First-principles data

193Ir Mössbauer spectroscopy of Ba₄TiIrO₈ (space group Cmmm, #65) was studied in DFT-r2SCAN, where its Ir isomer shift relative to Ir metal equals -1.11 mm/s.